Computed values

r²SCAN gives CaF₇LaPb (Imm2) an energy of formation of -3.80 eV per atom.
DD-r2SCANH with spin-orbit coupling predicts that Tl2Si2O7 (C2/m) has an excess of the least direct gap over the band gap by DD-r2SCANH of 0.65 eV.
r²SCAN gives GeLu₂Rh₃ (R3̄m) a net moment of 0.00 μB per atom.
r²SCAN gives InGaS2 (P63mc) a mean electron mass of 0.23 electron masses.
r²SCAN gives LiRh₂Si₂ (I4/mmm) a volume of 15.4 Å³ per atom.
In the lab, CaCl2 (Pnnm) shows a formation enthalpy of -795 kJ/mol (standard enthalpy, from Born-Haber cycle data). r2SCAN+rVV10 gives rutile-type CaCl₂ an energy of formation of -2.79 eV per atom.
r2SCAN+rVV10 gives BaPb₂Sb₂ (R3̄m) a plasmonic quality −ε1/ε2 at 532 nm of 0.00, a reflectance at 532 nm of 52 %, a transmittance of daylight through a film 10 nm thick of 17 % and a contrast of the reflectance between polarisations at 532 nm of 11 points.
r2SCAN+rVV10 gives ClGaTe (Pnnm) a mean electron mass within the layers of 0.33 mₑ.
isotropic Eliashberg theory in PBEsol predicts that Lu2RuIn (P4/mmm) has a superconducting temperature by isotropic Eliashberg theory of 0.0 K.
r²SCAN predicts that CsYO2 (P63/mmc) has a bulk modulus of 86 GPa.
r2SCAN+rVV10 predicts that HgI₂O₆ (P3) has a highest vibration at Γ, without the longitudinal shift of 770 cm⁻¹, a strongest Raman line between 700 and 1400 cm⁻¹ of 736 cm⁻¹, a scattering efficiency of the strongest Raman line between 700 and 1400 cm⁻¹ of 1300.0 10⁻⁹ per cm and steradian, a scattering efficiency of all the Raman lines between 700 and 1400 cm⁻¹, longitudinal ones aside of 1575.0 10⁻⁹ per cm and steradian and a share of the strongest Raman line between 700 and 1400 cm⁻¹ in the spectrum's area of 28 %.
r²SCAN gives NiRuIr (Imm2) a density of 15.25 g/cm³, an energy above competing phases of 28 meV/atom, a cohesive energy of 6.03 eV/atom and a states at Fermi level of 0.86 per eV per atom.
r2SCAN+rVV10 predicts that cubic antiperovskite Ca₃NP has a density of 2.67 g/cm³, an energy above competing phases of 27 meV/atom and a cohesive energy of 4.25 eV/atom.
r2SCAN+rVV10 gives AuLi₃Te₂ (R3̄c) a static permittivity of 12.2.
the Bethe-Salpeter equation (on r2SCAN's bands) predicts that CaO₃Sn (R3̄) has a total oscillator strength of the first bright exciton of 2.32 per nm³, a height of the lowest singlet exciton above the lowest triplet of 168.6 meV, a best-polarised oscillator strength of the first bright exciton of 3.5 per nm³, a binding energy of the lowest singlet exciton by the Bethe-Salpeter equation of 0.519 eV, a height of the first bright exciton above the lowest singlet of 61 meV and a separation of the lowest singlet from the first that isn't dark of 61 meV.
r2SCAN+D4 predicts that AuSbTe (C2/m) has a net moment of 0.00 μB per atom.